Simulation summary

C on N's site next to Sc on Ga's site in wurtzite GaN (P63mc) was studied in r2SCAN, where its relative energy of the most stable configuration found at 3.23 Å separation (q = -1, closest pair set to zero) equals -0.67 eV, its relative energy of the most stable configuration found at 3.73 Å separation (q = -1, closest pair set to zero) equals -0.52 eV, its relative energy of the most stable configuration found at 3.74 Å separation (q = -1, closest pair set to zero) equals -0.49 eV and its relative energy of the most stable configuration found at 4.54 Å separation (q = -1, closest pair set to zero) equals -0.47 eV.

Within r2SCAN, a nitrogen–strontium defect pair (N_{O}–Sr_{Hf}) in m-hafnium oxide is found to have a relative energy of the most stable configuration found at 4.6 Å separation (q = -3, closest pair set to zero) of -0.40 eV and a relative energy of the most stable configuration found at 4.92 Å separation (q = -3, closest pair set to zero) of -0.50 eV.